First-principles data

r2SCAN run on CsRb2IrO4 (I-4m2) finished: electron effective mass = 1.38 m₀
HSE06 run on Cs2LiYI6 (Fm-3m), +1% uniaxial strain along [110] finished: theoretical direct gap Eg,dir = 4.053 eV, strain-induced change in total energy = 0.207 meV per atom, longitudinal stress in uniaxial tension (+) or compression (−) = 0.170 GPa
HSE06 run on ordered Cd0.75Zn0.25Se0.625Te0.375 (P3m1), +0.75% shear strain between [0001] and [1-100] finished: mean NN distance = 2.632 Å, d_min(Se–first shell) = 2.468 Å, maximum distance from Se to its first-shell neighbors = 2.673 Å
PBEsol run on AgBSe2 (C2/c) finished: harmonic mean of the directional hole effective masses = 1.143 m₀, G_VRH = 23.37 GPa, aggregate Young's modulus Y (VRH) = 61.44 GPa, Poisson's ratio from the Hill-averaged bulk and shear moduli = 0.314, polycrystalline longitudinal sound velocity = 3.691 km s⁻¹
r2SCAN+D3(BJ) run on ordered InTe0.5Se0.25S0.25 (R3m) finished: unit-cell edge length a = 4.144 Å, cell length c = 51.15 Å, ρ = 5.405 g cm⁻³, mean NN distance = 2.713 Å
r2SCAN+D3(BJ) run on C4H4N6S2 (C2/c), at 4 GPa finished: maximum distance from N to its first-shell neighbors = 1.360 Å, relative volume change = -15.21 %
PBEsol run on YbAu3B2 (P6/mmm) finished: softest optical mode frequency at q = 0 (negative if unstable) = -31.97 cm⁻¹
TASK run on PbBiTe3 (P2_1/m), on the lattice of GeBiTe3 finished: average DOS within approximately ±0.2 eV of the Fermi level = 0.444 states/eV per atom